Crystal, Case, Method, Mg–ligand bond length (O donor) [angstrom], Mg–O distance to the hydroxido ligand [angstrom], Shortest Mg–O(aqua) bond length [angstrom], Longest Mg–water bond distance [angstrom]
aqueous [Mg(NO3)(OH)(H2O)4], "octahedral, singlet, ligand bound by 1 O; ligand, in any protonation state: nitrate", B3LYP-D4/C-PCM with no outer waters, 2.160, 1.954, 2.120, 2.135